DFT results

Within PBEsol on HSE06 geometries, P on Si's site next to interstitial H in alpha-quartz SiO2 (P3221) (charge +1, spin 1/2, about C1 symmetry, nucleus: P with 3 O at 1.51 to 1.55 Å, part of the defect and with the most spin) (remark: this charge is never the stable one) is found to have an integrated spin magnetization in the atom's Voronoi volume of 0.567 electrons. Within LAK on r2SCAN geometries, an O atom (bonded to 1 In, 1 Ga and 1 Zn; 3.22 Å from the defect) at an O vacancy holding one H (charge +1; as H on metal; the missing O was bonded to 2 In and 1 Ga; nearest metals In at 2.1 Å, In at 2.2 Å, Ga at 2.9 Å, Zn at 3.8 Å and Zn at 4.1 Å) in amorphous InGaZnO4 of low density (5.53 g/cm³) (remark: such values missed their lab check; a learned potential made the glass) is found to have an electric quadrupole coupling constant C_Q of the O-17 nucleus of -5.01 MHz. A gain peak (mostly the Si-H stretch of SiH bonded to three Si) in the infrared difference spectrum (after less before, reacting groups only, field normal to the surface, 20 cm-1 line width) of the step Si-H* + HfI4 → Si-HfI3* + HI on Si(100)-(2×1):H with one H bonded to each Si of every dimer (slab model with a cell area of 1.2 nm²) was studied in r2SCAN+rVV10 (remark: the product may have lower forms), where its harmonic vibrational frequency equals 2182 1/cm. Within r2SCAN+rVV10, F2 adsorbed on hydroxylated m-HfO2(-111), 2.3 terminal + 2.3 bridging OH nm⁻² (intact molecule, surface coverage 0.76 nm^-2) (remark: at best metastable, as a reacted form is lower in r2SCAN+rVV10) is found to have a surface preparation energy (distortion to the adsorption geometry) of 0.03 eV, an adsorbate distortion energy of 0.07 eV, an adsorbate-surface interaction energy E_int at the adsorbed geometry of -0.35 eV, a nonlocal dispersion component of E_ads of -0.11 eV, a change in vibrational zero-point energy (ZPE) due to adsorption of 0.01 eV and a maximum harmonic frequency of the adsorbate of 732 1/cm. Within hybrid DFT (HSE06), Ni(i) in monoclinic Ga2O3 (Δμi = 0 for all elements, relative to the elemental phases) (remark: a lower state may be missing; a hybrid suits this metal reservoir poorly; not checked against measurements) is found to have an energy of defect formation with the Fermi level at the gap centre of 0.84 eV, an energetically most favorable charge state, Fermi level halfway between VBM and CBM of 2 e, a formation energy at the VBM for charge state +4 of -4.12 eV, a formation energy at the VBM for charge state +3 of -3.79 eV, a formation energy at the VBM for charge state +2 of -3.38 eV and a formation energy at the VBM for charge state +1 of -0.76 eV. Within DFT (r2SCAN), an O atom (bonded to 3 In; 3.86 Å from the defect) at interstitial H (charge -1; as a hydroxyl; nearest metals In at 2.7 Å, In at 2.7 Å, In at 2.7 Å, Ga at 2.8 Å and In at 3.2 Å) in amorphous In-Ga oxide (In:Ga = 3:1) (remark: such values missed their lab check; a learned potential made the glass; metals trap two of the electrons, and in HSE06 such forms are almost never as stable as charge +1; includes a lasting rearrangement of the glass) is found to have an electric quadrupole coupling constant C_Q of the O-17 nucleus of 3.69 MHz and an electric-field-gradient (EFG) asymmetry η of 0.63. Within CCSD(T)//PBE0-D3(BJ), the gas-phase reaction Zn(NEtMe)2 + H2O → Zn(NEtMe)(OH) + HNEtMe (remark: not checked against measurements) is found to have an enthalpy of reaction at 298 K of -12.6 kJ mol⁻¹. Within HISS, the O-site F dopant in amorphous InGaZnO (In/Ga/Zn = 3/2/1) (O site, d(O–Ga) = 1.85, 1.97 Å and d(O–In) = 2.25, 2.63 Å in the defect-free cell, EF = E_CBM, chemical potentials from ½F2 and ½O2) (remark: a learned potential made the glass; not checked against measurements; one site in one model) is found to have a ΔEf (charge +1) of -0.20 eV and a ΔEf (charge -1) of 0.55 eV. Within harmonic transition-state theory on optB88-vdW//rev-vdW-DF2, the surface reaction SiClF3_ads → SiClF2_ads + F_ads on CoSi(100), Co/Si termination (remark: the same calculation in rev-vdW-DF2 missed its lab check on barriers; only an estimate, as no saddle converged) is found to have a log₁₀ of the forward rate constant kf (s⁻¹) at 200 °C of 5.9, a log₁₀ of the forward rate constant kf (s⁻¹) at 300 °C of 6.9, a log₁₀ of the forward rate constant kf (s⁻¹) at 400 °C of 7.7, a log10 kb (s⁻¹ per site, unit coverages) at 300 °C of 1.3 and a log10 of the reaction probability per gas-surface collision at 300 °C of -5.2. F segregated to the Σ3 (111)[1-10] symmetric tilt GB in body-centred cubic Mo (interstitial impurity, 5.82 impurity atoms per nm²) was studied in r2SCAN + Landauer transport (remark: this method missed its lab check on pure metals' clean boundaries; may not be converged), where its change in specific resistance relative to the clean grain boundary equals 0.197 fΩ m², its specific resistance (resistance × area) equals 0.982 fΩ m², its mean electron reflectivity equals 54.3 % and its G/A (Landauer) equals 0.5530 ×10¹⁵ S/m². Ir(i) in alpha-Al2O3 (total magnetization (μB): 0 for q = +3, 1 for q = +2, metastable minimum for q = +2) was studied in DFT (r2SCAN) (remark: the same atoms are lower as another defect; such energies were too low in their lab check), where its Eem^vert (e⁻ capture, initial q = +3) equals 1.55 eV, its vertical optical ionization energy, electron to the conduction band, initial charge state +2 equals 5.18 eV, its vertical optical emission energy, defect to valence band, charge +2 before capture equals 1.97 eV and its E_opt (vertical), hole photoionization to the valence band from charge +3 equals 5.60 eV. Within RPBE on r2SCAN+rVV10 geometries, a shorted capacitor of wurtzite Al0.67Sc0.33N (0001) between Pd(111) electrodes (8 cation planes thick, ordered alloy with zigzag chains of the rarer cation, fcc Pd strained to fit the film, abrupt single-domain model) (remark: the same calculation in r2SCAN+rVV10 missed its lab check; includes any change in the interface's bonding) is found to have a change in electron Schottky barrier height on polarization reversal (P away from minus toward the electrode) of 0.25 eV. Within optB88-vdW//rev-vdW-DF2, WO2Cl2* + BH2* → WO2Cl* + BH2Cl* on W(110) (remark: this method puts whole depositions too far uphill; a pose with a barely broken bond is lower) is found to have a surface reaction energy ΔE, each adsorbate in its own cell of 0.18 eV. the bond-cleaving attack of HF, accompanied by H3PO4, on the Si–N bond of the Si3N4 cluster model Si(NH2)2(OH)-NHSiH3 in water (3 additional explicit water molecules, 1 M preassociated etchant, alternative associative pathway, not the lowest path found) was studied in ωB97M-V/SMD//B3LYP-D4 (remark: this method missed its lab check; ωB97M-V's Si-N barriers are far below those from measured etch rates), where its largest free energy barrier at 25 °C measured from the reactants or any preceding minimum equals 65.2 kJ mol⁻¹. Within a mean-field microkinetic model on optB88-vdW//rev-vdW-DF2 (worse than guessing on published processes), the RuAl film grown by thermal ALD from sequential RuCl4 and Al(C2H5)3 exposures, in that order, on Al-terminated RuAl(100) (doses: 10 Pa for 2 s then 100 Pa for 10 s, with 5 s purges) (remark: this model missed its lab check; growth from the precursor alone may be false; the cycles deposit an excess of the co-reactant's metal, off the film's composition; the amount may depend on the film's assumed reach; the co-reactant alone keeps depositing its own metal) is found to have a net Al GPC at 200 °C of 60 atoms/nm², a net Ru GPC at 200 °C of 8.9 atoms/nm², a net Al GPC at 300 °C of 9800 atoms/nm² and a net Ru GPC at 300 °C of 12 atoms/nm². Within r2SCAN+rVV10//rev-vdW-DF2, the reaction HCHO* → HCO* + H* on N/Ti-terminated TiN(100) (remark: not checked against measurements) is found to have a surface reaction energy ΔE, each adsorbate in its own cell of 1.11 eV.